First-principles data

With HSE06+D3, we obtain for BF3 [Cmcm] a net magnetization of 0.00 μB per atom.
Calculations on Cs2Cr3Hf4Si3O24 [C2] with r²SCAN yield a net magnetization of 0.00 μB per atom.
With r2SCAN+U, we obtain for dysprosium aluminum vanadium oxide (Dy2AlVO6) [P2_1/c] (remark: 4f moments left out; the magnetic order is undecided) a net magnetization of 0.00 μB per atom.
Calculations on copper tantalum niobium oxide (Cu2TaNb3O11) [C2/c] with r2SCAN+U yield a net magnetization of 0.00 μB per atom.
Calculations on cadmium beryllium telluride (CdBe2Te3) [P4_2/mnm] with r2SCAN+rVV10 yield a net magnetization of 0.00 μB per atom.
Calculations on barium silver phosphide (Ba2AgP) [R-3m] with r2SCAN+rVV10 yield a net magnetization of 0.00 μB per atom.
With r2SCAN+rVV10, we obtain for beryllium tin antimonide (BeSnSb2) [P-4m2] a net magnetization of 0.00 μB per atom.
Calculations on CdTiO3 [Pnma] with r²SCAN yield a net magnetization of 0.00 μB per atom.
With HSEsol, we obtain for scandium phosphide (ScP) [F-43m] a net magnetization of 0.00 μB per atom.
With HSE06, we obtain for BaAs2O6 [P63/mcm] a net magnetization of 0.00 μB per atom.
With HSE06, we obtain for BiCuTeSe [R3m] a net magnetization of 0.00 μB per atom.
Calculations on AgCuSb2S4 [P21/m] with r²SCAN yield a net magnetization of 0.00 μB per atom.
With HSE06+D3, we obtain for (Se4)(SO3F)2 [C2/m] a net magnetization of 0.00 μB per atom.
With r²SCAN, we obtain for MgSb2O6 [P4_2/mnm] a net magnetization of 0.00 μB per atom.
Calculations on Ca2Ge3F15 [P1] with r2SCAN+rVV10 yield a net magnetization of 0.00 μB per atom.
Calculations on scandium rhodium oxide (Sc3RhO6) [R-3] with r²SCAN yield a net magnetization of 0.00 μB per atom.